DFT results

We ran PET-MAD-S 1.6 (machine-learned potential) on rhombohedral YScSe₂ (space group R3̄m, no. 166) and found that its polycrystalline shear modulus in the Voigt-Reuss-Hill approximation is 37.43 GPa, its E_VRH is 96.92 GPa, its elastic tensor component C11 is 125.1 GPa, its elastic tensor component C12 is 43.86 GPa, its elastic tensor component C13 is 65.73 GPa and its elastic tensor component C33 is 108.0 GPa.